Q: What does rev-vdW-DF2 give for the elementary step Ni(CH3N(CH2)CH2CH2N(CH3)CH3)* ⟶ Ni* + CH3N(CH2)CH2CH2N(CH3)CH3* on Al/Ni-terminated NiAl(110) (remark: the saddle has no imaginary mode on a rigid slab; DFT didn't follow the whole path)?
A: The Ni-N bond length in the transition state (breaking bond) is 2.62 Å, the net charge on the adsorbate at the saddle point (Bader partitioning) is -1.13 e and the change in forward activation energy on including zero-point energy is -0.05 eV.

Q: What does r²SCAN+rVV10//rev-vdW-DF2 give for CN adlayer on the Al-terminated Al3Ta (110) facet (periodic surface cell of 1.4 square nanometres) (remark: not checked against measurements; the surface itself rearranges; lies above a mixture of thinner and denser layers in rev-vdW-DF2)?
A: The average formation energy ΔE_form per adsorbed species at 2.9 adsorbates/nm², with gaseous CH4, NH3 and H2 as references is 2.44 eV.

Q: What does r²SCAN+rVV10 give for the reaction Si-H* + SiMe3(NMe2) → Si-NMe2* + SiHMe3 (ligand's swap with surface hydrogen) on Si(100)-(2×1), with one H on each dimer atom (1.18 nm² cell)?
A: The Si-N bond length of the newly formed bond in the product is 1.73 Å.

Task: estimate the rev-vdW-DF2//r²SCAN+rVV10 result for the etch step *RuF4 + *F → RuF5(g) (the Ru is an adatom, and takes F from the terrace) on Ru(0001) with 8.9×10¹⁴ F/cm² on its terrace (in-plane supercell area: 1.01 nm2) (remark: not checked against measurements).
Answer: reaction energy with the adsorbed products as the final state -0.16 eV

Q: What does scalar-relativistic CCSD(T) give for an isolated neutral C–Ar atom pair (lowest-energy state found, classical scattering from the repulsive branch, as a function of c.m. collision energy) (remark: not checked against measurements)?
A: The cross section for momentum transfer at an energy of 100 eV is 2.07 Å², the cross section for momentum transfer at an energy of 300 eV is 1.11 Å², the cross section for momentum transfer at an energy of 1000 eV is 0.440 Å² and the cross section for momentum transfer at an energy of 3000 eV is 0.168 Å².

Task: estimate the r²SCAN-D4//ωB97X-D3(BJ) result for the GaCl2⁻ + NSi2H6 channel of dissociative attachment to GaCl2(NSi2H6) in the gas phase (remark: not checked against measurements).
Answer: minimum energy thermochemically required for the reaction at 0 K 0.70 eV

Task: estimate the RPBE on rescaled rev-vdW-DF2 geometries result for one gallium atom incorporated in gamma-phase TiAl at the aluminum lattice site 5.5 Å below the (110) surface terminated by aluminum (indexed on the four-atom unit cell) (remark: the same calculation in rev-vdW-DF2 missed its lab check on pure metals).
Answer: formation energy of substitutional Ga at the Al site relative to GaH3(g) − 3/2 H2(g) and Al(s) -1.25 eV

Q: What does HSE06 give for a substitutional F impurity at the O site adjacent to a substitutional F impurity at the O site in monoclinic hafnia (minimum-energy configuration at every charge state) (remark: the pair may not be bound; not checked against measurements)?
A: The minimum eigenvalue of the elastic dipole tensor P(q = +2), electron chemical potential at the VBM (positive for a defect that expands the host) is -2.9 eV, the median eigenvalue of P_ij for q = +2 and E_F = E_v (positive = lattice expansion) is 4.8 eV and the elastic dipole tensor, max. principal value (q = +2, E_F at VBM, > 0 for expansion) is 5.2 eV.

Q: What does HSEsol give for Pb on Zr's site in monoclinic ZrO2 (P21/c) (in its lowest form at each charge) (remark: not checked against measurements)?
A: The relaxation volume in charge state +1 with the Fermi level at the valence band maximum is 4.0 Å³ and the V_rel (q = +1, E_F = CBM) is 5.1 Å³.

Q: What does detailed balance with unit sticking on optB88-vdW//rev-vdW-DF2 give for CH2CHNH2 adsorbed on the (111) facet of NiSi2 with Si as the terminating layer (remark: the same calculation in rev-vdW-DF2 missed its lab check on binding energies)?
A: The log10 of the desorption rate constant in s⁻¹ at 200 °C is 7.9, the log10 of the desorption rate constant in s⁻¹ at 300 °C is 9.8 and the log10 of the desorption rate constant in s⁻¹ at 400 °C is 11.1.

Task: estimate the HSE06-D3(BJ)//r²SCAN+rVV10 with a ωB97M-V cluster correction result for the etch step (*N)2(*NH)Si(NH2) + FNO(g) → (*N)2(*NH)SiF + NH2(NO)(g) (FNO replacing NH2) on β-Si3N4(0001) with 6.0 NH2 and 6.0 NH per nm² (1.50 nm² cell) (remark: not checked against measurements).
Answer: ΔE_ads before reaction (negative if bound) -0.11 eV, reaction energy at infinite separation of both reactants and products -1.60 eV, reaction energy with products still adsorbed, relative to the separated reactants -2.10 eV and ΔE_des of the gaseous product 0.51 eV

Task: estimate the r²SCAN result for an O atom (bonded to 1 In and 3 Ga at 1.87 to 2.38 Å) in non-crystalline InGaZnO4 (non-defective cell, melt-quench realization 5) (remark: such values missed their lab check; a learned potential made the glass).
Answer: ¹⁷O C_Q 2.58 MHz and asymmetry parameter η of the electric field gradient tensor 0.57